Computed values

low-density amorphous InGaZnO₄ (5.53 g/cm³), Ga atom (neighbours O at 1.83 and 1.86 Å; H at 1.73 Å; nearest metal Zn at 3.00 Å; 1.73 Å from the defect) with the most spin in its sphere at an O vacancy holding one H (charge 0; as H on metal; the missing O was bonded to 1 Ga and 2 Zn; nearest metals Zn at 1.6 Å, Zn at 1.8 Å, Ga at 2.2 Å, Zn at 3.3 Å and Ga at 3.3 Å) / r2SCAN meta-GGA (remark: a learned potential made the glass; this form is never the stable one in HSE06) / net s spin on the atom (in its PAW sphere) 0.164 electrons / net p spin on the atom (in its PAW sphere) 0.129 electrons / net d spin on the atom (in its PAW sphere) 0.000 electrons